## CaAl2C2 [P2/m], (110) surface, 10.0 Å film
PBE results
DOS near E_F (about ±0.2 eV): 0.217 states/eV per atom